DFT results

Formula & System & Method & Remark & Initial-state Zn 1s binding-energy shift (relative to its element's mean in the defect-free film) [eV] & Initial-state Zn 1s binding-energy shift (relative to the same atom without the defect) [eV] \\
\hline
a-In-Zn-O (cation ratio In:Zn = 1:5) & Zn atom (bonded to 4 O; 3.86 Å from the defect) at interstitial H (charge -1; as a hydroxyl; nearest metals Zn at 2.5 Å, Zn at 2.6 Å, Zn at 2.6 Å, Zn at 2.7 Å and In at 2.7 Å) & DFT (r2SCAN) & not checked against measurements; a learned potential made the glass; it may ionize in a larger cell; metals trap two of the electrons, and in HSE06 such forms are almost never as stable as charge +1; includes a lasting rearrangement of the glass; without the cell's charged background, about 0.2 eV higher per unit of positive charge; with the core hole its sign may differ & -0.28 & -0.47 \\